diamond-cubic germanium, osmium at a substitutional site, at the measured lattice, charge 0, atom: Ge with 1 Os at 2.38 Å and 3 Ge at 2.47 Å, 2.4 Å from the defect; PBEsol ΔSCF on r²SCAN geometries (remark: such values missed their lab check; one k-point can split like atoms by about 0.3 eV); core-level Ge 2p binding-energy shift (relative to the perfect crystal): -0.33 eV